{"formula": "ordered In0.5Al0.5", "sg": "No. 12", "xc": "PBEsol", "mean distance from the Al site to its 12 nearest neighbours [Å]": 3.109}